PBEsol predicts that Si: silicon with 2 Si added, structure a590d9 has an energy referenced to the starting point of 0.74 eV.

DFT-r2SCAN predicts that HfO2: polar orthorhombic HfO2 with 1 N, 1 Ti and 1 H added, and 1 Hf and 2 O removed, in charge state +2, structure e2bfd4 has an energy referenced to the starting point of -0.85 eV.